DFT results

Calculations on BiGaGe7O18 (P42nm) (carriers: electrons) with HSE06 yield an electron mass in HSE06, in the lightest direction of 0.35 mₑ, an electron mass in HSE06, in the heaviest direction of 0.41 mₑ, a density-of-states mass of the electrons in HSE06 of 0.35 mₑ, an assured density-of-states mass of the electrons in HSE06 of 0.35 mₑ, a complexity factor of the electrons in HSE06 of 0.9 and an assured complexity factor of the electrons in HSE06 of 0.9. Calculations on Cd9O2S7 (P-4m2) (carriers: electrons) with HSE06 yield an electron mass in HSE06, in the lightest direction of 0.26 mₑ, an assured density-of-states mass of the electrons in HSE06 of 0.36 mₑ, a complexity factor of the electrons in HSE06 of 0.9, an assured complexity factor of the electrons in HSE06 of 0.9, a least vertical distance from the electrons' band to the next, near its edge, in HSE06 of 0.89 eV and a least vertical distance from the electrons' band to the next, near its edge, in HSE06, up to 5 eV of 0.89 eV.